Simulation summary

* hydroxylated m-ZrO2(-111), bridging OH coverage 4.5 nm⁻², bis(ethylcyclopentadienyl)ruthenium adsorbed on a full inhibitor layer of butanal (bound by butanal + H* → C4H9O*; 3.0 per nm²), less one molecule per cell,, 1.33 nm² cell, gas at 10 Pa: transition-state theory on HSE06-D3(BJ)//r²SCAN+rVV10 (remark: not checked against measurements; with estimated vibrations) log₁₀ of the equilibrium fractional surface coverage of the undissociated molecule at 250 °C, reactions excluded -2.6
* amorphous In-Ga-Zn oxide (In:Ga:Zn = 4:1:1), O atom (bonded to 3 In and 1 Zn at 1.97 to 2.43 Å), defect-free, quenched sample 1: HSE06 on r²SCAN geometries (remark: such values missed their lab check; a learned potential made the glass) nuclear quadrupole coupling constant C_Q of ¹⁷O 1.55 MHz
* 4-cation-layer rutile (P42/mnm) GeO2(110) slab in vacuum, 2×1 cell, with 5 H2O taken up on each face per 36 Å² cell: one-shot HSE06 on r²SCAN+rVV10 orbitals and geometries (remark: not checked against measurements; some molecules are loosely bound and turn easily; sensitive to the arrangement of H) shift in bulk-based ionization potential from the bare-slab value (averaged over both surfaces) -3.00 eV
* gaseous WHF4⁻, triplet, anion of: tetrafluorohydridotungsten: ωB97M-V//ωB97X-D3(BJ) (remark: the singlet is spin-contaminated, so the true gap is probably about twice this) relative electronic energy of the singlet (triplet = 0) 0.38 eV
* gas-phase dissociative ionization e⁻ + BMeI2 → BMeI + I⁺ + 2 e⁻: CCSD(T)//ωB97X-D3(BJ) (remark: not checked against measurements) thermochemical threshold at 0 K 13.70 eV
* wurtzite AlN with Lu on 33.3% of the cation sites, stress-free, one quasi-random Al32Lu16N48 cell: HSE06 hybrid DFT (remark: the same calculation in r2SCAN+rVV10 missed its lab check) electronic dielectric constant in the basal plane 4.78, high-frequency relative permittivity ε_∞ along c 4.95
* amorphous In-Zn oxide (In:Zn = 1:2), In atom (bonded to 4 O and 1 H; to 5 O without the defect; 1.87 Å from the defect) at an O vacancy holding two H (charge +2; as one H on metal and a hydroxyl; the missing O was bonded to 2 In and 2 Zn; nearest metals Zn at 2.0 Å, In at 2.1 Å, In at 2.6 Å, Zn at 3.0 Å and Zn at 3.0 Å): r2SCAN meta-GGA (remark: not checked against measurements; a learned potential made the glass; without the cell's charged background, about 0.2 eV higher per unit of positive charge; with the core hole its sign may differ) initial-state indium 1s core-electron binding energy minus its mean value in the film without defects 0.90 eV, In 1s BE shift (initial state only, same atom, defective minus pristine) 0.66 eV
* gas-phase ion-pair formation e⁻ + 4-MeC6H4NH2 → C6H6N⁺ (SMILES Nc1cc[c]cc1) + CH3⁻ + e⁻, parent molecule: 4-methylaniline: CCSD(T)//ωB97X-D3(BJ) (remark: not checked against measurements) thermochemical threshold at 0 K 12.06 eV
* bare RuO2(110) surface, surface O atom (bonded to 3 Ru; 3.2 Å below the surface's top heavy atom; one of 6 alike): RPBE ΔSCF on r²SCAN+rVV10 geometries O 1s binding energy (referenced to the Fermi level, calibrated to one measured line) 530.33 eV, O 1s binding energy shift relative to the substrate peak 0.79 eV
* monolayer SnS2 on monolayer ZrS2 in antiparallel AbC AcB stacking, sites lettered from the bottom, anions in capitals, strained to a common lattice: DFT-LDA (remark: not checked against measurements) VBM energy with the top-side vacuum level set to zero -6.477 eV, CBM vs. vacuum (top surface) -5.504 eV
* MgAl2 (I41/amd): DFT (PBEsol) (remark: not checked against measurements) product of bulk resistivity and electron mean free path for current along a, with constant mean free path 7.16 ×10⁻¹⁶ Ω m², resistivity–mean free path product for transport along c, constant-λ approximation 7.98 ×10⁻¹⁶ Ω m², direction-averaged ρ₀λ product (constant mean free path approximation) 7.42 ×10⁻¹⁶ Ω m²
* gaseous Nb(nPr)Cl4: PBE0-D3(BJ) magnitude of the dipole moment 2.00 D, HOMO energy level -8.23 eV, theoretical HOMO-LUMO separation 4.56 eV, zero point energy 259.8 kJ mol⁻¹, standard molar entropy S°_m(298 K) 468 J/(mol K), harmonic vibrational frequency of the most intense IR band 395 cm⁻¹
* amorphous SiO2 with 4.1 OH per 100 Å² of surface, reaction O-H* + WCl5 → O-WCl4* + HCl at a full inhibitor layer of acetic acid (bound by AcOH + OH* → C2H3O2* + H2O; 3.4 per nm²), less one molecule per cell,, 1.45 nm² cell, gas at 10 Pa: transition-state theory on rev-vdW-DF2//r²SCAN+rVV10 (remark: not checked against measurements; an unconfirmed saddle; one patch of a glass that a learned potential made; the slab has a lower form; with estimated vibrations) log₁₀ of the net reaction rate per surface site (s⁻¹) at 250 °C, side reactions ignored -2.6, log₁₀ of the net reaction rate per surface site (s⁻¹) at 400 °C, side reactions ignored -2.2, log₁₀ of the net reaction rate per surface site (s⁻¹) at 550 °C, side reactions ignored -1.9
* m-hafnium oxide, boron in an interstitial position, charge +1, C1 symmetry, local vibrational mode: the 2nd highest of 2, an asymmetric O-B-O stretch: HSE06 at r²SCAN's lattice (remark: its lab check passed, but had no case like this) wave number within the harmonic approximation 1037 cm⁻¹
* Pt-for-Pd substitution in amorphous Pd78Cu6Si16, mean over sites: RPBE on r²SCAN geometries (remark: not checked against measurements; a learned potential made the glass; some hops end in hardly any well; sites were chosen for an easy hop of the host's atom) jump barrier into an adjacent palladium vacancy 0.39 eV
* non-crystalline InGaZnO4, In atom (neighbours O at 2.09, 2.11, 2.17, 2.19 and 2.24 Å; nearest metal Ga at 2.93 Å; 2.75 Å from the defect) at interstitial H (charge 0; as H on metal; nearest metals Zn at 1.7 Å, Ga at 2.4 Å, In at 2.7 Å, Zn at 2.8 Å and Ga at 2.9 Å): LAK on r²SCAN geometries (remark: a learned potential made the glass; the structure isn't a minimum in HSE06; this form is never the stable one in HSE06) s-orbital spin population in the atom's PAW sphere -0.002 electrons, p spin population ρ_p inside the atom's PAW sphere -0.003 electrons, l = 2 spin population in the atom's PAW augmentation sphere -0.001 electrons
* reaction RuF4* → RuF3* + F* on Al-terminated RuAl(100) precovered with 11.2 F per nm², 1.07 nm² cell: optB88-vdW//rev-vdW-DF2 (remark: this method puts whole depositions too far uphill; the surface itself rearranges; the layer rearranges into a higher form than its reference, and a lower one may exist) ΔE_r (each adsorbed species calculated separately) 0.44 eV
* an isolated pair of neutral Mg and Te atoms, lowest electronic state found, head-on collision, by centre-of-mass energy: scalar-relativistic LDA (remark: not checked against measurements) minimum interatomic separation R_min in a collision at 1000 eV 0.530 Å
* gas-phase dissociative ionization e⁻ + MeCH=NH → CH2CHNH⁺ (rearranged) + H + 2 e⁻, parent molecule: ethanimine: PBE0-D3(BJ)//ωB97X-D3(BJ) thermochemical threshold at 0 K 11.92 eV
* reaction TiI4(g) + 3/5 [AlI3]2(g) + 7/2 H2(g) → TiAl(s) + 1/5 AlI3(g) + 7 HI(g): ωB97M(2) with measured sublimation enthalpies and rev-vdW-DF2's formation energy of the solid (remark: the same calculation in ωB97M-V missed its lab check) enthalpy of reaction at 298 K 6.86 eV
* substitutional La on the Hf site in the TiN(111)/orthorhombic Hf0.5Zr0.5O2/TiN(111) stack with 5.6 extra O atoms per nm², 2.8 Å from the electrode's outer plane at interface 1, at a site bonded to 7 O, 6.3×10¹³ per cm²: DFT (PBEsol) (remark: one site in one model; not checked against measurements) defect formation energy with E_F fixed at the electrode's Fermi level and bulk dhcp La and hcp Hf as reservoirs -0.78 eV
* gas-phase electron-impact dissociative ionization ZrCl + e⁻ → Zr⁺ + Cl + 2e⁻: r²SCAN-D4//ωB97X-D3(BJ) (remark: not checked against measurements; a ground state's spin is unsure; an atom's spin-orbit lowering may be too small) thermochemical threshold at 0 K 11.45 eV
* chlorine transfer from SiCl2* to the Sc/Si-terminated ScSi(010) surface (c < a < b axis convention) to give SiCl* and Cl*: optB88-vdW//rev-vdW-DF2 (remark: not checked against measurements; the program warned about an electronic state; a bond is so stretched that an adsorbate may be little more than its pieces) ΔE_r (each adsorbed species calculated separately) -1.20 eV
* Ni(PF3)2 adsorbed on the Al/Ni-terminated NiAl(110) surface: RPBE//rev-vdW-DF2 (remark: the same calculation in rev-vdW-DF2 missed its lab check) E_f (vs. Ni(s), HF(g), PH3(g), H2(g)) -2.91 eV